Within r²SCAN, diffusion of the interstitial O along the coincidence interface of C54 TiSi2(001) with bcc Ta(110) (matched at 6:15 surface cells, rotated by 10.7°, Ta strained by 1.6% and 0.2%, with a the shortest axis and c the longest) (remark: this method missed its lab check; an idealized interface; the defect probably lies lower away from the interface) is found to have a defect formation energy at the boundary minus that of the same defect in bulk TiSi₂ of -2.82 eV.

diffusion of the pair of substitutional W and a vacancy on Ti sites along the (131) twin boundary in C54 TiSi2 (axes ordered a < b < c) was studied in PBEsol (remark: not checked against measurements), where its defect formation energy at the boundary minus that of the same defect in bulk TiSi₂ equals -1.04 eV.